We ran r2SCAN+D3 on the (001) surface of Cs4Na3CaSbTe3 in C2/m and found that its IE (semilocal DFT) is 2.19 eV and its E_vac − E_CBM (semilocal DFT) is 0.31 eV.
When cubic V₆CoSi in Pm3̄, #200 is calculated with r2SCAN, the D_calc is 6.49 g/cm^3, the E_compound − E_competing phases is 30 meV atom⁻¹, the cohesive energy (E_coh) is 4.98 eV/atom and the electronic density of states at the Fermi level N(EF) is 1.28 per eV per atom.
When triclinic MgAl₂Si₁₀O₂₄ in P1, #1 is calculated with r2SCAN, the self-trapping energy of the electron polaron is 1.15 eV, the separation between the self-trapped electron level and the bottom of the conduction band is 2.82 eV and the E_CBM − E_level for an electron self-trapped on magnesium is 2.82 eV.
When rhombohedral Ti₆Rh₃Pd₄GeAs₆ in R3, #146 is calculated with r2SCAN, the net magnetization is 0.00 μB/atom.
We ran r2SCAN on the hexagonal YRh₅ (213̄0) surface in P6/mmm, #191 and found that its surface energy γ is 2.04 J/m².
When hexagonal CaIn₂P₂ in P6₃/mmc, #194 is calculated with HSE06+D3, the net magnetization is 0.00 μB/atom.
We ran DD-RSH-CAM with spin-orbit coupling on rhombohedral Na₂ScSbSe₄ in R3̄m, #166 and found that its calculated band gap is 1.53 eV.
We ran r2SCAN on the monoclinic Y₂CoCuSn₂ (101) surface in P2₁/m, #11 (remark: on (101), with the saddle 0.38 eV below the gas) and found that its Ea(NH₃(g) dissociative adsorption, r2SCAN) is 0.00 eV.
We ran r2SCAN+rVV10 on monoclinic ordered Ba₀.₇₅Sr₀.₂₅O₂ in C2/m, #12 and found that its formation energy is -2.15 eV/atom.
When the trigonal Ca₇BeMn₈Te₈O₄₈ (0001) surface in P3, #143 is calculated with r2SCAN+U (remark: may be polar), the surface energy γ is 1.08 J/m².
When the chalcopyrite cadmium silicon arsenide (110) surface is calculated with r2SCAN, the E_vac − E_VBM is 5.43 eV.
We ran r2SCAN on tetragonal La₂Gd₂Si₂O₇S₃ in I4₁/amd, #141 and found that its shear elastic modulus is 54 GPa and its Young's modulus E is 140 GPa.
We ran r2SCAN+rVV10 on triclinic Y₂Th₄SnSe₁₂ in P1̄, #2 and found that its D_calc is 7.38 g/cm^3, its E_compound − E_competing phases is 59 meV atom⁻¹ and its cohesive energy (E_coh) is 5.54 eV/atom.
We ran r2SCAN on orthorhombic MnFe₄Co₂Al in Pmma, #51 and found that its D_calc is 7.37 g/cm^3, its E_compound − E_competing phases is 22 meV atom⁻¹, its cohesive energy (E_coh) is 4.57 eV/atom and its electronic density of states at the Fermi level N(EF) is 0.42 per eV per atom.
We ran r2SCAN on the (031) surface of MoPt2-type VPt2 in Immm and found that its surface energy γ is 2.07 J/m².
We ran r2SCAN on tetragonal ordered Hg₀.₂₅Zn₀.₇₅S in I4̄2m, #121 and found that its volume is 21.0 Å^3/atom.
We ran r2SCAN on ZnSiP2 in Pna21 and found that its shear elastic modulus is 58 GPa and its Young's modulus E is 145 GPa.
We ran OFR2 on fluorite-type cobalt disilicide in Fm3̄m, #225 and found that its D_calc is 5.09 g/cm^3 and its electronic density of states at the Fermi level N(EF) is 0.33 per eV per atom. Experimentally, it has a density of 4.95 g/cm³ (cubic).
We ran r2SCAN on the trigonal Si₂₅C₂₃ (101̄1) surface in P3m1, #156 (remark: may be polar) and found that its surface energy γ is 2.83 J/m².
When hexagonal MnV₂Se₃ in P6₃/mcm, #193 is calculated with r2SCAN, the D_calc is 5.75 g/cm^3, the E_compound − E_competing phases is 14 meV atom⁻¹ and the cohesive energy (E_coh) is 4.37 eV/atom.
When monoclinic KLiGe₄Si₂P₆ in Pm, #6 is calculated with HSE06, the calculated direct band gap is 2.03 eV and the calculated band gap with SOC is 2.03 eV.
When the inverse Heusler Fe₂CoGe (331) surface is calculated with r2SCAN, the surface energy γ is 1.99 J/m².
We ran r2SCAN on the orthorhombic Ca₉As₂S₆ (100) surface in Pnma, #62 and found that its surface energy γ is 0.72 J/m².
We ran r2SCAN+U on tetragonal Mg₁₅Ni₁₆CrO₃₂ in I4/mmm, #139 and found that its formation energy is -2.11 eV/atom.
When monoclinic BaSr₇Zn₈O₁₆ in Pm, #6 is calculated with HSEsol, the calculated band gap with SOC is 3.89 eV, the D_calc is 5.84 g/cm^3 and the E_compound − E_competing phases is 8 meV atom⁻¹.
We ran HSE06+D3 on monoclinic Hg₂SO₃F₄ in P2₁/c, #14 and found that its formation energy is -1.40 eV/atom.
When the rhombohedral AlSiSe (0001) surface in R3̄m, #166 (against: TiO2) is calculated with HSE06, as a correction to r2SCAN+rVV10, the ionisation potential at the HSE06 level is 5.25 eV and the electron affinity (EA) from the HSE06 hybrid functional is 3.49 eV.
We ran r2SCAN on trigonal K₈Zr₁₈N₂₇ in P3̄m1, #164 and found that its shear elastic modulus is 72 GPa and its Young's modulus E is 183 GPa.
When triclinic SrMo₂O₇ in P1̄, #2 is calculated with r2SCAN, the bulk elastic modulus is 49 GPa.
When hexagonal Li₂Hf₃N₄ in P6₃mc, #186 is calculated with r2SCAN, the shear elastic modulus is 144 GPa and the Young's modulus E is 341 GPa.
We ran r2SCAN on the hexagonal MnIrGa (112̄0) surface in P6₃/mmc, #194 and found that its surface energy γ is 1.69 J/m².
We ran r2SCAN+rVV10 on H2BPO5 in P1 and found that its shear elastic modulus is 37 GPa and its Young's modulus E is 87 GPa.